Calculated properties

[r2SCAN+rVV10] Cu_3 cluster on the clean W-terminated WC(0001) surface, lowest-lying isomer found, unreacted with the support (remark: this method missed its lab check): energy gain per atom on clustering of isolated adatoms (positive if clustering is favourable) = 0.13 eV, E_detach (one atom to an isolated adatom) = 0.38 eV, energy per atom relative to the bulk metal = 0.18 eV, binding energy per atom relative to free atoms (positive = bound) = 3.95 eV
[r2SCAN+rVV10] Rh_5 on ML 1T-SnS2, lowest-lying isomer found, unreacted with the support (remark: this method missed its lab check; a much lower form may have been missed; rests on an intact structure that is metastable against reacting with the surface): energy gain per atom on clustering of isolated adatoms (positive if clustering is favourable) = -0.25 eV, E_detach (one atom to an isolated adatom) = 0.62 eV, energy per atom relative to the bulk metal = 1.40 eV, binding energy per atom relative to free atoms (positive = bound) = 4.39 eV, fragmentation energy, N → 3 + 2 atoms, both fragments adsorbed = 1.36 eV
[GGA-PBEsol] cluster of 3 Ta atoms on Al(111), lowest-lying isomer found, unreacted with the support (remark: the same calculation in r2SCAN+rVV10 missed its lab check): energy gain per atom on clustering of isolated adatoms (positive if clustering is favourable) = 1.78 eV, energy per atom relative to the bulk metal = 2.05 eV, binding energy per atom relative to free atoms (positive = bound) = 6.88 eV
[RPBE] a 6-atom Pd cluster on bare TiN(100), lowest form found, unreacted with the surface (remark: the same calculation in r2SCAN+rVV10 missed its lab check; a larger cell may hold a lower, longer shape): energy gain per atom on clustering of isolated adatoms (positive if clustering is favourable) = 0.59 eV, E_detach (one atom to an isolated adatom) = 0.51 eV, binding energy per atom relative to free atoms (positive = bound) = 2.44 eV, fragmentation energy, N → 4 + 2 atoms, both fragments adsorbed = 0.86 eV, fragmentation energy, N → 3 + 3 atoms, both fragments adsorbed = 1.30 eV
[rev-vdW-DF2] a 2-atom Nb cluster on monolayer WSe2, lowest form found, unreacted with the surface (remark: the same calculation in r2SCAN+rVV10 missed its lab check): energy gain per atom on clustering of isolated adatoms (positive if clustering is favourable) = 1.37 eV, E_detach (one atom to an isolated adatom) = 2.75 eV, energy per atom relative to the bulk metal = 3.98 eV
[RPBE] 2-atom Ir nanocluster on Mo(110) with O occupying threefold hollows in a (2×1) superstructure at 50% of a monolayer, energetically lowest form found, including reactive binding to the surface (remark: the same calculation in r2SCAN+rVV10 missed its lab check; it reacts with the surface, and a lower structure may well be missing): energy gain per atom on clustering of isolated adatoms (positive if clustering is favourable) = 0.60 eV, energy per atom relative to the bulk metal = 0.93 eV, binding energy per atom relative to free atoms (positive = bound) = 5.59 eV
[HSE06+D3(BJ)//r2SCAN+rVV10] 6-atom molybdenum cluster adsorbed on the α-cristobalite SiO2(101) surface bearing 2.4 trimethylsiloxy and 2.4 OH groups per nm², lowest-lying isomer found, unreacted with the support (remark: the same calculation in r2SCAN+rVV10 missed its lab check; an atom lies within the surface; may include a change of the surface itself; includes the cost of raising sunken adatoms to the surface; rests on an intact structure that is metastable against reacting with the surface): energy gain per atom on clustering of isolated adatoms (positive if clustering is favourable) = 2.16 eV
[rev-vdW-DF2] Ir_5 cluster supported on a MoS2 monolayer, lowest-lying isomer found, unreacted with the support (remark: the same calculation in r2SCAN+rVV10 missed its lab check; the program warned about an electronic state): energy gain per atom on clustering of isolated adatoms (positive if clustering is favourable) = 1.52 eV, E_detach (one atom to an isolated adatom) = 2.49 eV, energy per atom relative to the bulk metal = 2.74 eV, binding energy per atom relative to free atoms (positive = bound) = 4.96 eV
[RPBE] cluster of 6 Rh atoms on Ti(0001), lowest-lying isomer found, unreacted with the support (remark: the same calculation in r2SCAN+rVV10 missed its lab check; a larger cell may hold a lower, longer shape; the slab's magnetism may be an artefact): energy gain per atom on clustering of isolated adatoms (positive if clustering is favourable) = -0.04 eV, E_detach (one atom to an isolated adatom) = 0.03 eV, energy per atom relative to the bulk metal = -1.13 eV, binding energy per atom relative to free atoms (positive = bound) = 6.12 eV, fragmentation energy, N → 4 + 2 atoms, both fragments adsorbed = -0.06 eV, fragmentation energy, N → 3 + 3 atoms, both fragments adsorbed = 0.02 eV
[GGA-PBEsol] cluster of 5 Cu atoms on W(110), lowest-lying isomer found, unreacted with the support (remark: the same calculation in r2SCAN+rVV10 missed its lab check): energy gain per atom on clustering of isolated adatoms (positive if clustering is favourable) = 0.24 eV, E_detach (one atom to an isolated adatom) = 0.32 eV, energy per atom relative to the bulk metal = -0.04 eV, binding energy per atom relative to free atoms (positive = bound) = 4.11 eV, fragmentation energy, N → 3 + 2 atoms, both fragments adsorbed = 0.48 eV
[GGA-PBEsol] Sb_3/CH3–Si(111) (one CH3 on each top-layer Si atom), lowest-lying isomer found, unreacted with the support (remark: the same calculation in r2SCAN+rVV10 missed its lab check; may include a change of the surface itself): energy gain per atom on clustering of isolated adatoms (positive if clustering is favourable) = 2.03 eV, E_detach (one atom to an isolated adatom) = 2.62 eV, binding energy per atom relative to free atoms (positive = bound) = 2.08 eV
[r2SCAN+rVV10] cluster of 2 Ta atoms on Cu(100), lowest-lying isomer found, unreacted with the support (remark: this method missed its lab check): energy gain per atom on clustering of isolated adatoms (positive if clustering is favourable) = 1.08 eV, E_detach (one atom to an isolated adatom) = 2.16 eV, energy per atom relative to the bulk metal = 2.63 eV, binding energy per atom relative to free atoms (positive = bound) = 5.68 eV